First-principles data

Compound; Space group; Case; observed; Functional; Remark; Result
Ni4CuAuIn6; Immm; -; -; GGA-PBE; -; volume 19 A^3/atom
Ta₃NbW₄ intermetallic; Pmmm, orthorhombic; -; -; optB88-vdW; -; ΔEf -0.1 eV/atom
SnPb₄Se₄Te; Cm, monoclinic; neutral interstitial Te, cell size N_atoms = 30; -; GGA-PBE; -; computed HOMO-LUMO energy gap ΔEHL 0.072 eV
Ge₃Si₂C; P3m1, trigonal; -; -; r2SCAN meta-GGA; -; "cell length a 3.718 Å; c lattice constant 9.176 Å"
Mg₂SSe; P3m1, trigonal; (112̄0) surface plane, 10.3 Å thick film; -; GGA-PBE; -; E_surf 0.5 J/m2
rock-salt hafnium carbide; -; Sc incorporated on the Hf sublattice, substitution level 1/16; -; GGA-PBE; -; average DOS within approximately ±0.4 eV of the Fermi level 0.151 states/eV per atom
aluminum nitride; -; (110) film, thickness t ≈ 9 Å; -; PBE0@PBE; -; E_vac − E_VBM 5.9 eV
Ti₃Hf₂CN₄; R3̄m, rhombohedral; -; -; r2SCAN meta-GGA; -; average DOS within approximately ±0.4 eV of the Fermi level 0.353 states/eV per atom
gallium phosphide; R3̄m, rhombohedral; -; GaP (F-43m): formation enthalpy = -24 kcal/mol (298 K); PBE+D3; -; ΔEf -0.3 eV/atom
RuPt; P-6m2; -; -; PBEsol+SOC; -; "average DOS within approximately ±0.2 eV of the Fermi level 1.357 states/eV per atom; avg. Fermi velocity vF 3.417 10⁵ m/s"
NbHfCN; R3m, rhombohedral; neutral C vacancy, 28-atom cell, chemical potentials of the pure elements; -; GGA-PBEsol; -; formation energy E_f 1.6 eV
Si₆Ge₅Sn; P3m1, trigonal; neutral interstitial Sn, cell size N_atoms = 36; -; GGA-PBE; -; max. displacement of host atoms 2.341 Å
NiCoGeSi; P2₁/m, monoclinic; (010) surface plane, 4.9 Å thick film; -; GGA-PBE; -; work function Φ 4.4 eV
stannite InZn₂CuSe₄; -; neutral Zn vacancy, 32-atom cell, chemical potentials of the pure elements; -; GGA-PBE; doubtful: it includes the strain energy of another functional's geometry; formation energy E_f 1.8 eV
La₂RuFeSi₂ (lanthanum ruthenium iron silicide); P4̄m2, tetragonal; neutral Fe antisite on the La site, 24-atom cell, chemical potentials of the pure elements; -; MACE-MPA-0 (machine-learned potential); -; formation energy E_f 2.4 eV
CoPtSi₂ (cobalt platinum silicide); Pmc2₁, orthorhombic; -; -; MACE-MPA-0 (machine-learned potential); -; "arithmetic mean of the Voigt and Reuss shear moduli 84.88 GPa; aggregate Young's modulus Y (VRH) 221.2 GPa; Poisson's ratio (Voigt–Reuss–Hill average) 0.303; speed of sound (longitudinal, polycrystalline) 5.598 km/s; polycrystalline transverse sound velocity 2.977 km/s; θD from the mean sound velocity 416.5 K"
Ta₂NbSi₆ (tantalum niobium silicide); C222, orthorhombic; (001) surface plane, 6.6 Å thick film; -; GGA-PBE; -; work function Φ 4.2 eV
MoCr₂Ge₆ (molybdenum chromium germanide); C222, orthorhombic; (001) surface plane, 20.0 Å thick film; -; GGA-PBE; doubtful; E_surf 1.1 J/m2
spinel Cu2GeO4; I41/amd; -; a = 5.593, c = 9.396 Å (hausmannite type, X-ray diffraction); GGA-PBEsol; -; "D_calc 5.702 g/cm^3; cell length a 5.583 Å"
MnNiGa intermetallic; P6₃/mmc, hexagonal; -; -; GGA-PBEsol; -; "cell length a 4.071 Å; c lattice constant 5.069 Å"
PtAuGe₈ (platinum gold germanide); C222, orthorhombic; -; -; PET-OMat-S (machine-learned potential); -; volume 19 A^3/atom
H₁₆As₃PF₄; Cm, monoclinic; -; -; r2SCAN+D3(BJ)-ATM; doubtful: it includes the strain energy of another functional's geometry; mixing enthalpy with respect to P63mc H₄PF and P63mc H₄AsF 0.129 meV/atom
Fe₂NiAl₃ intermetallic; P3̄m1, trigonal; -; -; GGA-PBEsol; -; "polycrystalline transverse sound velocity 4.540 km/s; θD from the mean sound velocity 663.8 K"
Zn₄SeS₂Te; Amm2, orthorhombic; -; -; GGA-PBEsol; -; electron band mass 0.12 m_0